{"compound": "amorphous multicomponent oxide with In, Ga and Zn cations in a mole ratio of 2:1:2", "system": "In atom (bonded to 6 O at 2.09 to 2.63 Å), no defects, quench #2", "method": "r2SCAN with semicore states", "remark": "such values missed their lab check, which had only other elements; a learned potential made the glass", "QCC C_Q for In-115 [MHz]": -292}